Computed values

Within MACE-MPA-0 (machine-learned potential), tantalum monophosphide [No. 109] (+1.5% equibiaxial strain in (100)) is found to have a strain energy of 7.768 meV atom⁻¹ and an average in-plane stress (tensile positive) of 5.213 GPa.